Calculated properties

Formula, Case, Functional, Remark, Result
gaseous HfI(NMe2)2, name: bis(dimethylamido)iodohafnium, r2SCAN-D4//ωB97X-D3(BJ), "not checked against measurements; probably a little low, as the bonds to iodine come out too short", vertical first electron affinity 0.28 eV; vertical electron detachment energy of the anion 0.50 eV
gaseous BH2I, name: iodoborane, B2GP-PLYP-D3(BJ)//ωB97X-D3(BJ), not checked against measurements, vertical first electron affinity 0.25 eV; adiabatic electron affinity EA_ad 0.47 eV; vertical electron detachment energy of the anion 0.98 eV
gaseous [GaI3]2, name: gallium triiodide dimer, PBE0-D3(BJ)//ωB97X-D3(BJ), "not checked against measurements; probably a little low, as the bonds to iodine come out too short", vertical first electron affinity 1.77 eV; VDE (rearranged anion) 4.23 eV
gaseous RuI(CO)3, name: tricarbonyliodoruthenium, PBE0-D3(BJ)//ωB97X-D3(BJ), "not checked against measurements; probably a little low, as the bonds to iodine come out too short", vertical first electron affinity 2.52 eV; vertical electron detachment energy of the anion 3.53 eV
gaseous MoF2(NH2), name: amidodifluoromolybdenum, B2GP-PLYP-D3(BJ)//ωB97X-D3(BJ), not checked against measurements; spin-contaminated, vertical first electron affinity 0.65 eV
gaseous Hf(EtCp), name: (ethylcyclopentadienyl)hafnium, ωB97M-V//ωB97X-D3(BJ), not checked against measurements, vertical first electron affinity 0.11 eV
gaseous TaCl4I, name: tetrachloroiodotantalum, B2GP-PLYP-D3(BJ)//ωB97X-D3(BJ), "not checked against measurements; probably a little low, as the bonds to iodine come out too short", vertical first electron affinity 2.26 eV; vertical electron detachment energy of the anion 2.78 eV
gaseous CdI, name: cadmium monoiodide, r2SCAN-D4//ωB97X-D3(BJ), "not checked against measurements; probably a little low, as the bonds to iodine come out too short", vertical first electron affinity 2.00 eV; vertical electron detachment energy of the anion 2.55 eV
gaseous WH, name: tungsten monohydride, B2GP-PLYP-D3(BJ)//ωB97X-D3(BJ), "not checked against measurements; includes a large, rough spin-orbit shift; spin-contaminated", vertical first electron affinity 0.83 eV; adiabatic electron affinity EA_ad 0.84 eV; vertical electron detachment energy of the anion 0.86 eV
gaseous ZrEtCl, name: chloro(ethyl)zirconium, B2GP-PLYP-D3(BJ)//ωB97X-D3(BJ), not checked against measurements; a ground state's spin is unsure; spin-contaminated, vertical first electron affinity 0.60 eV; adiabatic electron affinity EA_ad 0.77 eV
gaseous ZrOI, name: iodooxozirconium, ωB97M-V//ωB97X-D3(BJ), "not checked against measurements; spin-contaminated; probably a little low, as the bonds to iodine come out too short", vertical first electron affinity 1.51 eV; vertical electron detachment energy of the anion 1.63 eV
gaseous MoH2Cl3, name: trichlorodihydridomolybdenum, ωB97M-V//ωB97X-D3(BJ), not checked against measurements; spin-contaminated, vertical first electron affinity 2.04 eV
gaseous TaO2I, name: iododioxotantalum, ωB97M-V//ωB97X-D3(BJ), "not checked against measurements; probably a little low, as the bonds to iodine come out too short", vertical first electron affinity 2.63 eV; vertical electron detachment energy of the anion 2.98 eV
gaseous O3, name: ozone, ωB97M-V//ωB97X-D3(BJ), not checked against measurements; spin-contaminated, vertical first electron affinity 2.16 eV; vertical electron detachment energy of the anion 2.54 eV
gaseous AsH2I, name: iodoarsine, B2GP-PLYP-D3(BJ)//ωB97X-D3(BJ), "not checked against measurements; probably a little low, as the bonds to iodine come out too short", vertical first electron affinity 0.20 eV; vertical electron detachment energy of the anion 2.16 eV
gaseous CuH(dmap), name: (1-dimethylamino-2-propoxo)hydridocopper, ωB97M-V//ωB97X-D3(BJ), not checked against measurements; the double hybrid and the other functionals disagree, vertical first electron affinity 1.15 eV; vertical electron detachment energy of the anion 2.30 eV